Computed values

* orthorhombic CoTe2 (space group Pnnm): r²SCAN density 7.77 g/cm³, cohesive energy 3.26 eV/atom, states at Fermi level 0.254 per eV per atom; vs expt.: density 8 g/cm³ (marcasite, from X-ray cell), cohesive energy 3.1 eV per atom (marcasite, atomization enthalpy at 298 K, emf cell)
* Cs4CuGaSe4 (space group I222, #23): r2SCAN+rVV10 density 4.70 g/cm³, energy above competing phases 21 meV/atom, cohesive energy 3.25 eV/atom